DFT results

Q: What does PBE0-D3(BJ)//ωB97X-D3(BJ) give for the gas-phase electron-impact dissociative ionization GeCl2(NH2)2 + e⁻ → NH2⁺ + GeCl2(NH2) + 2e⁻ (remark: not checked against measurements)?
A: The minimum energy thermochemically required for the reaction at 0 K is 14.57 eV.

Task: estimate the r2SCAN+rVV10//rev-vdW-DF2 result for SiCl2CH3 on (010)-oriented ScSi with a mixed Sc/Si terminating layer (crystal axes chosen so that c < a < b) (remark: the same calculation in rev-vdW-DF2 missed its lab check; the program warned about an electronic state; some starts fell apart, so it may be short-lived).
Answer: formation energy relative to CH4(g), SiH4(g), HCl(g) and H2(g) -3.48 eV